First-principles data

WNbZrSnS8 (P-1); DFT-HSE06; θ_D from elastic constants 294.8 K
Sr2PdSe (R-3m, No. 166); DFT-PBEsol; θ_D from elastic constants 223.0 K
TiZnGa (P-6m2, No. 187); HSEsol; θ_D from elastic constants 496.4 K
ordered In0.75Al0.25Bi (Pm, No. 6); DFT-PBEsol; θ_D from elastic constants 152.6 K
ordered Ba2NCl0.5I0.5 (R-3m, No. 166); DFT-PBEsol; θ_D from elastic constants 205.2 K
LaY3 (P-6m2, No. 187); DFT-HSE06; θ_D from elastic constants 219.0 K
Ca4AsSbO (I4mm, No. 107); PBEsol+D3; θ_D from elastic constants 367.6 K
IrPt (R-3m, No. 166); DFT-PBEsol; θ_D from elastic constants 350.8 K
NiWTe (P3m1, No. 156); r2SCAN+rVV10; θ_D from elastic constants 246.0 K
BaRa3Pd2O6 (C2); PET-MAD-S 1.6 (machine-learned potential); θ_D from elastic constants 279.2 K
Ba2Cu2In (Immm); DFT-r2SCAN; θ_D from elastic constants 163.5 K
Ti3MoSi2 (Cmmm, No. 65); DFT-PBEsol; θ_D from elastic constants 489.5 K
TiPtSi (P-62m, No. 189); DFT-PBEsol; θ_D from elastic constants 426.1 K
CsZnSb (P-6m2, No. 187); DFT-PBEsol; θ_D from elastic constants 189.4 K
CuZn2BS4 (I-4, No. 82); HSEsol; θ_D from elastic constants 441.4 K
BaMgTe2 (R3m); DFT-PBEsol; θ_D from elastic constants 199.3 K
NaCaTeI (R3m, No. 160); DFT-PBEsol; θ_D from elastic constants 177.3 K
ordered KBeP0.5As0.5 (P-6m2, No. 187); N12; θ_D from elastic constants 434.5 K
Mo2Rh3Ag3 (Amm2, No. 38); DFT-PBEsol; θ_D from elastic constants 340.2 K
BAl2As2Sb (Pm); MACE-MPA-0 (machine-learned potential); θ_D from elastic constants 331.9 K
ordered Cs0.5Na0.5MgAs (P4mm, No. 99); DFT-HSE06; θ_D from elastic constants 200.8 K
PtSe (P42/mmc, No. 131); DFT-PBEsol; θ_D from elastic constants 179.0 K
Cu2HgSiSTe3 (Cm, No. 8); PET-OMat-S (machine-learned potential); θ_D from elastic constants 214.3 K
In3NPAs (Imm2); PET-OMAD-S (machine-learned potential); θ_D from elastic constants 272.5 K
CsCdP (P63/mmc, No. 194); DFT-PBEsol; θ_D from elastic constants 211.9 K
ScAlO3 (R3c, No. 161); DFT-PBEsol; θ_D from elastic constants 779.7 K
Mg2Y (I4/mmm, No. 139); optB88-vdW; θ_D from elastic constants 311.1 K
CuBSSe (I212121, No. 24); DFT-PBEsol; θ_D from elastic constants 452.6 K
ordered Sc0.5In0.5YN2 (C2/m, No. 12); DFT-HSE06; θ_D from elastic constants 598.8 K
RhNiAl2 (P4/mmm, No. 123); DFT-PBEsol; θ_D from elastic constants 495.3 K
W2IrPt (P4/mmm, No. 123); PET-OMat-S (machine-learned potential); θ_D from elastic constants 374.6 K
CaMg2P2 (P-3m1, No. 164); DFT-PBEsol; θ_D from elastic constants 511.7 K